Computed values

At the HSE06 level, a complex of a Hf-on-Al substitution and an Al monovacancy in theta-alumina (charge +1, spin 3/2, on the Al site with 4 O at a mean 1.77 Å and the Al site with 4 O at a mean 1.77 Å, about Cs symmetry, nucleus: O with 2 Al at 1.80 to 1.89 Å, with the most spin, mean of 2 alike) (remark: the ground state is unsure) shows a ¹⁷O HFC principal value Aii (lowest in magnitude) of 24.9 MHz, a ¹⁷O principal hyperfine coupling constant (middle by magnitude) of 25.0 MHz, a ¹⁷O A-tensor eigenvalue of largest magnitude of -102 MHz and a core-polarization contribution to the ¹⁷O isotropic hyperfine coupling constant of 35.6 MHz.
According to PBE0-D3(BJ)/SMD//B3LYP-D4, the breaking of the Si-N bond by H2F3⁻(aq) in SiN_x modeled as the cluster Si(NH2)2(OH)-N(SiH3)2 (3 added explicit waters, c(etchant) = 1 mol/L, along the associative path) (remark: this method missed its lab check; the change with temperature is unreliable; probably overstates the barrier, as another protonated group would leave first; ωB97M-V's Si-N barriers are far below those from measured etch rates) has a log10 k (Eyring, per bond, k in s⁻¹, 80 °C, 1 M etchant) of 1.4.
According to r2SCAN+rVV10 + harmonic transition-state theory on rescaled r2SCAN geometries and vibrations, migration of the C interstitial in hafnium nitride (#225) (at the energy minimum C displaces one N atom and sits on its lattice site) (remark: not checked against measurements; most of the impurity would be trapped at vacancies, so a measured diffusivity would be lower; reaching this path from the most stable site may cost more) has a log₁₀[D(100 °C)/(m² s⁻¹)] of -40.2, a log₁₀[D(400 °C)/(m² s⁻¹)] of -25.4, a log₁₀[D(800 °C)/(m² s⁻¹)] of -18.6, a diffusion Ea (local Arrhenius slope, 400 °C) of 2.45 eV and a base-10 logarithm of the Arrhenius prefactor for diffusion in m²/s at 400 °C of -7.1.
At the rev-vdW-DF2 level, the band of the symmetric B-H stretch of BH2 bonded to Si (one mode per cell) at the reacting site after the step BH3(g) → BH2* + H* (at two neighbouring top atoms (bare Si and bare Si)) on Si(111) covered with hydrogen except at the reacting site (1.2 nm² surface cell) (remark: the product may have lower forms) shows a wave number (harmonic) of 2501 1/cm.
At the HSE06 on r2SCAN geometries level, interstitial Ir in H-free amorphous SiOC at 9% C (charge 0 e, most stable site in each amorphous cell, cell-averaged) (remark: not checked against measurements; the glass is a bond-switching model; the glass settled further in some cells) shows a solution energy relative to a free Ir atom of -2.85 eV.
At the rev-vdW-DF2 level, an ordered monolayer of the carboxylic acid C13H10O2 (R-COOH → RCOO* + ½ H2, R = biphenyl-4-yl) on bare Pt(111) surface (5 × 10¹⁴ molecules/cm², 2 per cell) (remark: this kind of calculation missed its lab check; such tilts were far too large) shows an average angle between the molecular tails and the surface normal of 6.5 °.
According to PBEsol ΔSCF on r2SCAN+rVV10 geometries, a surface O atom (bonded to Si, and to W of the adsorbate; 0.3 Å below the adsorbate-free surface's top heavy atom) beside the adsorbed product of the step O-WCl4* + NH3 → O-WCl3(NH2)* + HCl (earlier: WCl5 binds at O-H and loses Cl as HCl) on SiO2(101) (α-cristobalite, single SiOH: 4.9 nm⁻²) (adsorbate coverage of 0.61 per nm²) (remark: its lab check passed, but had no case like this; the product may have lower forms) has an O 1s core ionization energy (relative to the vacuum level of the surface with no adsorbate, calibrated using one experimental peak) of 537.33 eV and an O 1s CLS relative to the substrate component of -0.61 eV.
At the r2SCAN level, an O atom (bonded to 1 In, 1 Ga and 2 Zn at 1.89 to 2.20 Å) in amorphous In-Ga-Zn oxide (In:Ga:Zn = 5:1:6) (defect-free, quenched sample 7) (remark: such values missed their lab check; a learned potential made the glass) shows a ¹⁷O quadrupolar coupling constant C_Q of -1.92 MHz and a quadrupole asymmetry parameter η of 0.31.
According to HSE06 on r2SCAN+rVV10 geometries, S-Ga-Ga-Se-Se-Ga-Ga-S (bottom to top) Ga2SSe bilayer of GaSe-type layers in AbbA CbbC stacking (stacking order: bottom → top, anions: uppercase) (remark: not checked against measurements) has a VB maximum position w.r.t. the vacuum above the slab (at 0.17 of the Γ→K segment) of -6.336 eV, a layer 1 contribution to the VBM (layers counted from the bottom) of 50 %, a layer 2 contribution to the VBM (layers counted from the bottom) of 50 %, an energy of the conduction band bottom at M with the top-side vacuum level set to zero of -3.678 eV, a wavefunction weight on layer 1 from the bottom at the conduction band edge Ec of 50 % and a wavefunction weight on layer 2 from the bottom at the conduction band edge Ec of 50 %.
At the transition-state theory on RPBE//r2SCAN+rVV10 level, the reaction Ge-H* + AlCl3 → Ge-AlCl2* + HCl (ligand exchange on a hydrogen-ended surface) on H-covered Ge(100)-(2×1) at 1 ML (one H per dimer atom) (1.28 nm² supercell) (remark: not checked against measurements; a higher saddle may lie on the way; other bonds change too) shows a log₁₀ of the rate of crossing the barrier from the gas, per free site, in s⁻¹, at p = 1 Torr and T = 100 °C of -15.6, a log₁₀ of the rate of crossing the barrier from the gas, per free site, in s⁻¹, at p = 1 Torr and T = 200 °C of -11.9, a log₁₀ of the rate of crossing the barrier from the gas, per free site, in s⁻¹, at p = 1 Torr and T = 300 °C of -9.5 and a log₁₀ of the rate of crossing the barrier from the gas, per free site, in s⁻¹, at p = 1 Torr and T = 400 °C of -7.7.
According to RPBE, an O vacancy near the o-Hf0.5Zr0.5O2(100)/a-SiO2 interface (1.8 Å into the amorphous SiO2 from interface 1, total charge 0, reaction: Si-Si + HF → Si-F + H-Si) (remark: one path at one site in one model; an end point may not be fully relaxed; may include a change elsewhere in the stack; the path dips below its end; the products have a lower arrangement; not checked against measurements) has a final-state energy, EFS, with the bare neutral site and HF in the gas phase as the energy zero of 0.66 eV.
According to r2SCAN on HSE06 geometries, Zn on In's site next to Zr on In's site in bixbyite In2O3 (Ia-3) (charge +1, spin 1/2, on the In site with 6 O at a mean 2.19 Å and the In site with 6 O at a mean 2.19 Å, about C1 symmetry, nucleus: Zn with 5 O at 2.05 to 2.18 Å, part of the defect, 2.67 Å from the atom with the most spin) has an eQV_zz/h (⁶⁷Zn) of -16.3 MHz and an integrated spin magnetization in the atom's Voronoi volume of 0.007 electrons.
At the r2SCAN+rVV10 level, one scandium atom on an unsupported 1T-phase TiS2 monolayer with one sulfur vacancy on the upper side (adsorption geometry, approach from the underside) (remark: this method missed its lab check) shows a z coordinate relative to the sheet's mid-plane of -2.50 Å.
At the r2SCAN level, a Sr-on-Zr substitution in zircon (ZrSiO4) shows a Q_Bader(Sr), q = 0 of 1.61 e and a Q_Bader(Sr), q = -2 of 1.61 e.
According to LC-ωPBE-D3(BJ)/SMD//B3LYP-D4, the aqueous cleavage of the Si-O bond of SiF3-OPO(OH)2 (a cluster model of phosphosilicate glass) by acid hydrolysis with H3O⁺ (3 further explicit waters, etchant at 1 mol/L, associative path) (remark: this method missed its lab check; probably too high, as the hydronium must stay beside the bond) has a Gibbs free energy of the first intermediate (adduct) relative to the separated reactants at 25 °C of 2.9 kJ mol⁻¹.
According to harmonic transition-state theory on RPBE//rev-vdW-DF2, the elementary step CHCHCHCHCCHCH* + * → CHCHCCHCH* + C2H2* on Rh(100) has a log10 k_fwd (s⁻¹) at 200 °C of 4.1, a log10 k_fwd (s⁻¹) at 300 °C of 5.8, a log10 k_fwd (s⁻¹) at 400 °C of 6.9 and a 300 °C reverse rate constant per site at unit coverages, log10(k/s⁻¹) of 1.0.
At the HISS level, a Cr-on-Al substitution in rhombohedral lanthanum aluminate (#167) (net spin moment: 2 μB for charge +1, 3 μB for charge 0) (remark: this method missed its lab check) shows a trap level Et − Ev (+/0) of 1.58 eV and a trap depth Ec − Et (+/0) of 4.58 eV.
According to HSE06 on r2SCAN geometries, a Ga atom (bonded to 4 O at 1.81 to 1.88 Å) in non-crystalline Ga2O3 (quenched structure 7, no defects) (remark: such values missed their lab check; a learned potential made the glass) has a ⁷¹Ga C_Q of -21.8 MHz.
According to HISS, an Ir-on-Zr substitution in monoclinic zirconia (net spin moment: 1 μB for charge -4, 0 μB for charge -5) (remark: it has rearranged away from the named sites; one charge is never the lowest (negative U); the host also self-traps holes; such values missed their lab check) has a vertical optical emission energy, defect to valence band, charge -5 before capture of 4.12 eV.
According to rev-vdW-DF2, the Sc_Si antisite 5.4 Å below the Sc-terminated ScSi(010) surface (c shortest, b longest axis (c < a < b)) (remark: this method missed its lab check on pure metals; run without spin, though it may be magnetic) has a substitutional formation energy E_form (Sc supplied by solid scandium, Si removed to solid silicon) of 3.15 eV.
According to HSE06, a Ca-on-Hf substitution in baddeleyite-type hafnium oxide (charge -1, spin 1/2, about C1 symmetry, nucleus: Hf with 7 O at 2.04 to 2.20 Å, 2.09 Å from the atom with the most spin) (remark: this charge is never the stable one; the isotropic part lacks core polarization) has a Hf-177 isotropic HFCC of -21.6 MHz and a ¹⁷⁷Hf anisotropic hyperfine parameter b (A∥ = a + 2b) of -0.81 MHz.
According to RPBE on r2SCAN geometries, the recoil ejection of F from the surface of (110)-oriented aluminum with 13.3 × 10¹⁴ fluorine atoms/cm² added to its bare surface (F knocked outward at 0° to the surface normal, no atom higher, 1 F-Al bond to the substrate, 0.90 nm² supercell at 0 K) (remark: the same calculation in r2SCAN missed its lab check on differences between elements' cohesive energies) has a vertical dissociation energy for removing a neutral fluorine atom at fixed geometry of 6.75 eV.
According to RPBE//r2SCAN+rVV10, the reaction Co* + Cl* + Hhfac(g) → Co(hfac)* + HCl(g) at the added Co atom (originally bonded to 4 Cl) on CoCl2 (10-14) with one CoCl2 unit added (1.49 nm² supercell) (remark: not checked against measurements; its electronic state is in doubt) has an energy of reaction for ligand uptake of 0.19 eV.
According to PW6B95-D3(BJ)//ωB97X-D3(BJ), the exchange reaction WH2(O)F2(g) + AlH3(g) → WH3(O)F(g) + AlH2F(g) (remark: not checked against measurements) has a 298 K reaction enthalpy of -95.6 kJ mol⁻¹.